Formula; Space group; System; Theory; Result; measured
Pb5C4Ge; R3m; at 5 GPa; GGA-PBEsol; "ρ 9.825 g/cm^3; mean NN distance 2.294 Å; Pb-site bond distance averaged over the first neighbor shell 2.273 Å"; -
rock-salt InAs; Fm-3m; -; GGA-PBEsol; "ρ 6.976 g/cm^3; mean NN distance 2.827 Å; lattice parameter a 5.653 Å; ⟨dNN⟩ (As site, 6-fold coordination) 2.827 Å"; InAs (phase not stated): density 5.67 g/cm³ (single crystal, 4 K)
ScCl3; P63/m; -; GGA-PBEsol; "ρ 2.306 g/cm^3; mean NN distance 2.496 Å; lattice parameter a 8.704 Å; lattice parameter c 3.321 Å; ⟨dNN⟩ (Sc site, 9-fold coordination) 2.828 Å"; ScCl3 (R-3): density 2.4 g/cm³ (298 K)
RuAg; R-3m; -; GGA-PBE; "ρ 11.04 g/cm^3; mean NN distance 2.752 Å; lattice parameter a 2.752 Å; lattice parameter c 14.38 Å; ⟨dNN⟩ (Ru site, 12-fold coordination) 2.813 Å"; -
IrInBi; F-43m; -; r²SCAN; "ρ 12.34 g/cm^3; mean NN distance 2.826 Å; lattice parameter a 6.525 Å; ⟨dNN⟩ (Bi site, 4-fold coordination) 2.826 Å"; -
NaAg2; Fd-3m; at 2.5 GPa; GGA-PBEsol; ρ 6.819 g/cm^3; -
AuIn2; P-3m1; -; GGA-PBEsol; "ρ 10.46 g/cm^3; mean NN distance 2.813 Å; lattice parameter a 3.518 Å; lattice parameter c 6.320 Å; ⟨dNN⟩ (Au site, 6-fold coordination) 2.813 Å"; AuIn2 (Fm-3m): density 10.3 g/cm³
La6ZnPbC2; P4/mmm; -; GGA-PBEsol; "ρ 6.916 g/cm^3; mean NN distance 2.775 Å; lattice parameter a 5.138 Å; lattice parameter c 10.28 Å; ⟨dNN⟩ (Pb site, 12-fold coordination) 3.667 Å"; -